DFT results

compound, system, theory, remark, result
vapor-phase conversion of NiCl2 and AlH3 into NiHCl and AlH2Cl by exchange of ligands, -, r2SCAN-D4//ωB97X-D3(BJ), not checked against measurements, enthalpy change of the reaction at 298 K -8.3 kJ/mol
a-HfO2 (6.7 OH/nm²), "reaction O-H* + Hf(NEtMe)4 → O-Hf(NEtMe)3* + HNEtMe (Hf(NEtMe)4 = tetrakis(ethylmethylamido)hafnium) at a full inhibitor layer of (dimethylamino)trimethylsilane (bound by SiMe3(NMe2) + H* → SiC3H9* + C2H7N; 2.5 per nm²), less one molecule per cell,, 1.19 nm² cell", r2SCAN+rVV10, not checked against measurements; crowded by its periodic images; one patch of a glass that a learned potential made; the top may be a constrained point on the way into the layer, activation energy from the adsorbed state 0.53 eV